Computed values

DFT (LDA) gives tetragonal PdInSn (space group P42/mmc, No. 131) an average DOS within approximately ±0.2 eV of the Fermi level of 0.342 states/eV per atom.

DFT-PBEsol predicts that tetragonal Ti3AuAl2 (space group P4/mmm, No. 123) (constrained to the Ti3CuAl2 lattice) has an average DOS within approximately ±0.2 eV of the Fermi level of 0.890 states/eV per atom, a ħω_p (directional average) of 4.423 eV, an intraband plasma frequency ωp (E ∥ ab) of 4.910 eV, a bare c-axis plasma frequency ωp,c of 3.235 eV, a direction-averaged ρλ of 9.464 10⁻¹⁶ Ω m² and a resistivity–mean free path product in the basal plane of 7.635 10⁻¹⁶ Ω m².

r2SCAN+rVV10 gives awaruite (Ni3Fe) an average DOS within approximately ±0.2 eV of the Fermi level of 0.583 states/eV per atom, a mean Fermi speed of 3.923 10⁵ m/s, a spin polarization P close to the Fermi level of -55.44 % and a largest on-site spin moment of 3.201 μ_B. As measured, it has an ordered moment of 2.97 μB (Cu3Au type (L1_2), for Fe, 298 K, neutron diffraction and magnetization).

DFT-HSE06 predicts that L11 PtCu (space group R-3m) (at 9 GPa) has an average DOS within approximately ±0.2 eV of the Fermi level of 0.285 states/eV per atom and a mean Fermi speed of 10.88 10⁵ m/s.

WC gives tetragonal La2Mn2O3Te2 (space group I4/mmm, No. 139) (constrained to the La2Mn2O3Se2 lattice) an average DOS within approximately ±0.2 eV of the Fermi level of 0.131 states/eV per atom and a largest on-site spin moment of 3.787 μ_B.

r2SCAN+rVV10 predicts that tetragonal Co2RuSi2 (space group I4/mmm, No. 139) ((001)-plane biaxial strain: +1%) has an average DOS within approximately ±0.2 eV of the Fermi level of 1.150 states/eV per atom.

DFT-HSE06 predicts that tetragonal Mo2AlSb3 (space group P-4m2, No. 115) has an average DOS within approximately ±0.2 eV of the Fermi level of 0.207 states/eV per atom, a spin polarization P close to the Fermi level of 39.78 % and a largest on-site spin moment of 0.861 μ_B.

optB88-vdW predicts that hexagonal Ti2PtCuAl2 (space group P-6m2, No. 187) has an average DOS within approximately ±0.2 eV of the Fermi level of 0.860 states/eV per atom.

DFT-PBEsol gives tetragonal CaAu2GaGe (space group I4mm, No. 107) an average DOS within approximately ±0.2 eV of the Fermi level of 0.394 states/eV per atom, a ħω_p (directional average) of 5.717 eV, an intraband plasma frequency ωp (E ∥ ab) of 5.444 eV, a bare c-axis plasma frequency ωp,c of 6.227 eV, a direction-averaged ρλ of 12.85 10⁻¹⁶ Ω m² and a resistivity–mean free path product in the basal plane of 13.22 10⁻¹⁶ Ω m².

TM gives cubic Re3Si (space group Pm-3n, No. 223) an average DOS within approximately ±0.2 eV of the Fermi level of 0.915 states/eV per atom.

DFT-HSE06 gives monoclinic Ca2Tl3Al (space group Cm, No. 8) an average DOS within approximately ±0.2 eV of the Fermi level of 0.376 states/eV per atom.

HISS gives orthorhombic WAl (space group Pmma, No. 51) an average DOS within approximately ±0.2 eV of the Fermi level of 0.400 states/eV per atom and a mean Fermi speed of 5.736 10⁵ m/s.

DFT-PBEsol gives TiNi5 (space group Cmmm) an average DOS within approximately ±0.2 eV of the Fermi level of 1.050 states/eV per atom, an isotropic shear modulus μ (Hill approximation) of 94.70 GPa, a Young's modulus (Voigt–Reuss–Hill average) of 248.5 GPa, a νH of 0.312, a longitudinal sound velocity vl (polycrystalline) of 6.341 km/s and a shear sound speed (polycrystalline) of 3.316 km/s.

DFT (LDA) predicts that tetragonal Pt4Cu (space group I4/mmm, No. 139) has an average DOS within approximately ±0.2 eV of the Fermi level of 1.571 states/eV per atom.

DFT-PBEsol predicts that Zr4LiZn3 (space group P4/mmm) has an average DOS within approximately ±0.2 eV of the Fermi level of 0.648 states/eV per atom, an isotropic shear modulus μ (Hill approximation) of 33.40 GPa, a Young's modulus (Voigt–Reuss–Hill average) of 89.60 GPa, an elastic stiffness constant C11 of 118.8 GPa, an elastic stiffness constant C12 of 88.90 GPa and an elastic stiffness constant C13 of 82.14 GPa.

optB88-vdW gives monoclinic WTlOBr4 (space group C2/m, No. 12) ((100)-plane biaxial strain: +1.6%) an average DOS within approximately ±0.2 eV of the Fermi level of 0.894 states/eV per atom.

TPSS gives B8 AlP (external pressure of 8 GPa) an average DOS within approximately ±0.2 eV of the Fermi level of 0.118 states/eV per atom.

DFT-PBEsol predicts that monoclinic SrSb3 (space group C2/m, No. 12) has an average DOS within approximately ±0.2 eV of the Fermi level of 0.148 states/eV per atom, an isotropic shear modulus μ (Hill approximation) of 14.79 GPa, a Young's modulus (Voigt–Reuss–Hill average) of 38.77 GPa, a νH of 0.311, a longitudinal sound velocity vl (polycrystalline) of 3.038 km/s and a shear sound speed (polycrystalline) of 1.592 km/s.

DFT-PBEsol predicts that cubic Cs2NaZnF6 (space group Fm-3m, No. 225) (external pressure of 4 GPa) (remark: doubtful: the average over energy may be far from the value at the Fermi level itself, and can even change the other way) has an average DOS within approximately ±0.2 eV of the Fermi level of 0.968 states/eV per atom.

HSE12s gives tetragonal Mg2NiAg (space group P4/mmm, No. 123) an average DOS within approximately ±0.2 eV of the Fermi level of 0.352 states/eV per atom and a mean Fermi speed of 8.234 10⁵ m/s.

LAK gives cubic La3AlO (space group Pm-3m, No. 221) an average DOS within approximately ±0.2 eV of the Fermi level of 0.585 states/eV per atom.

TM gives cubic Ba2As (space group Fm-3m, No. 225) an average DOS within approximately ±0.2 eV of the Fermi level of 0.759 states/eV per atom and a mean Fermi speed of 3.572 10⁵ m/s.

MS-B86bl gives TiMo2Se6 (space group P3m1) (-0.5% biaxial strain in the (0001) plane) an average DOS within approximately ±0.2 eV of the Fermi level of 0.133 states/eV per atom.

DFT (LDA) predicts that tetragonal GaAsSiO (space group P4/nmm, No. 129) has an average DOS within approximately ±0.2 eV of the Fermi level of 0.297 states/eV per atom.